compound; space group; system; theory; ΔE_sub [eV]
MgCo₂P₂; I4/mmm; Co-site Pd, on 1 of 10 sublattice sites; PET-OMat-S (machine-learned potential); 0.7
BaMgAg; Pnma; Mg-site Pb, on 1 of 8 sublattice sites; PBEsol; -0.7
La2IrIn8; Cmmm; Sr substituting for La, 1 in 6; SevenNet-0 (machine-learned potential); 0.7
Heusler FeCo₂Ge; Fm3̄m; Fe-site Zn, on 1 of 8 sublattice sites; r2SCAN; 0.5